monoclinic ZrWMo2N4 in #10 | DFT-LDA | theoretical VBM–CBM gap: 0.00 eV
SnGeSi4 in Cm, +2.4% uniaxial strain along [100] | DFT (PBEsol) | volume per atom: 24.7 Å^3/atom
rhombohedral InAlO3 in #167 | DFT (PBEsol) | theoretical VBM–CBM gap: 2.17 eV
monoclinic Pb2GeSi5 in #8, under uniaxial strain of -1% in the [010] direction | r2SCAN meta-GGA | largest Si–ligand distance in the first coordination shell: 2.615 Å | strain averaged over the two transverse directions: 0.237 %